First-principles data

According to r2SCAN+rVV10, Ru2CoNiAl4 in Cmmm (remark: doubtful: it includes the strain energy of another functional's geometry) has an E_mix (ref. RuCoAl2 and RuNiAl2, both P4/mmm) of -7.733 meV/atom.